Computed values

Within GGA-PBE, SiGe (space group Pmma, #51) is found to have a computed direct band gap of 0.602 eV.
Within PET-OMAD-S+D3(BJ) (machine-learned potential), Al3P2As (space group P3m1, #156) is found to have a volume of 20.7 A^3/atom.
HfTiN2 (space group P-6m2) was studied in PET-OMat-S (machine-learned potential), where its bulk modulus equals 243 GPa.
CuGa2Al3O8 (space group P1) was studied in GGA-PBE, where its m_e* equals 0.62 m_e.
InGaSb2 (space group P3m1) (-2% biaxial strain in the (0001) plane) was studied in WC (remark: without LO-TO splitting), where its ω_max(Γ) equals 215 cm-1.
Within DFT-LDA, Ti2Mo2SeTe7 (space group P3m1, #156) ((0001)-plane biaxial strain: -1.6%) is found to have a volume of 23.9 A^3/atom.
Within GGA-PBEsol, the tungsten molybdenum oxide WMoO6 (space group Cmm2, #35) (-1.5% [001] uniaxial strain) (remark: doubtful) is found to have a m_e* of 0.42 m_e.
Within GGA-PBEsol, the copper bismuth sulfide Cu2BiS3 (space group P21/c, #14) (-0.75% [100] uniaxial strain) is found to have a volume of 20.9 A^3/atom.